First-principles data

Crystal, Symmetry, Case, Theory, Remark, Result
orthorhombic CsOsNO3, "Pnma, #62", "substitutional F impurity at the O site (3-fold site), site fraction 1/12", r²SCAN, -, total spin moment per cell 1 μ_B
Cs2LiAlCl6, Fm-3m, "Cd substituting for Al, 1 in 4", PBEsol, "doubtful: the moment doesn't fit the electron count, so bands are partly filled on this k-mesh", total spin moment per cell 0.786 μ_B; max. atomic spin moment m_s 0.022 μ_B